| Formula | Method | Longitudinal elastic wave velocity [km/s] | Transverse speed of sound [km/s] | Debye temperature θ<sub>D</sub> [K] | lab value |
|---|---|---|---|---|---|
| GaSb (gallium antimonide) | r2SCAN | 4.25 | 2.51 | 268 | longitudinal speed of sound = 4.26 km/s (298 K), transverse speed of sound = 2.52 km/s, Debye temperature = 274 K (zincblende, 200 K, calorimetric) |